Task: estimate the vdW-DF3-opt2 result for Pt at the Zr position (PtZr) in 1T-zirconium ditelluride (1 out of 9).
Answer: substitution energy 2.7 eV

Q: What does r²SCAN give for Au at the Mg position (AuMg) (10-fold site) in Al4BaMg8 [I4/mmm, no. 139] (1 out of 32) (remark: doubtful)?
A: The substitution energy is -1.2 eV.

Task: estimate the HSE result for Ti at the In position (TiIn) (site 1 of 3) in In7Te10 [R32, no. 155] (1 out of 14) (remark: doubtful: it includes the strain energy of another functional's geometry).
Answer: substitution energy 0.5 eV

Q: What does GGA-PBEsol give for Pb at the P position (PbP) (3-fold site) in MgP2 [Cmce, no. 64] (1 out of 48)?
A: The substitution energy is 2.1 eV.

Q: What does r²SCAN give for Fe at the Al position (FeAl) (site 1 of 2) in Al2NiRh [P4/mmm, no. 123] (1 out of 12)?
A: The substitution energy is 1.5 eV.

Task: estimate the PET-MAD-S 1.6 (machine-learned potential) result for Sn at the In position (SnIn) (next to 4 Ga and 8 In) in BiGaIn6 [P4/mmm, no. 123] (1 out of 24) (remark: doubtful: it relaxed to a cell whose proportions differ from the given one's by over 8%).
Answer: substitution energy 0.2 eV

Task: estimate the r²SCAN result for Ti at the Y position (TiY) in Mg3Rh2Y3Zn [P31m, no. 157] (1 out of 9).
Answer: substitution energy 1.3 eV

Task: estimate the BEEF-vdW result for Ti at the Hf position (Ti_Hf) (next to 6 N) in CHf2N2V [P3m1, no. 156] (1 out of 8) (remark: doubtful: it includes the strain energy of another functional's geometry).
Answer: substitution energy 0.1 eV

Q: What does r²SCAN give for S at the I position (SI) in a sheet of strontium hydride iodide (SrHI) (1 out of 8)?
A: The substitution energy is 1.9 eV.

Task: estimate the PET-MAD-S 1.6 (machine-learned potential) result for Hf at the Ca position (HfCa) in CaMgSn6 [P4/mmm, no. 123] (1 out of 4).
Answer: substitution energy 1.6 eV

Task: estimate the PET-OMat-S (machine-learned potential) result for Ba at the Ca position (BaCa) (next to 1 Ca, 12 Pt and 3 Sr) in Ca3Pt8Sr [Cm, no. 8] (1 out of 9).
Answer: substitution energy 0.7 eV

Q: What does HSE give for Cd at the Zn position (CdZn) in ilmenite-type zinc metatitanate [R-3, no. 148] (1 out of 8)?
A: The substitution energy is 1.0 eV.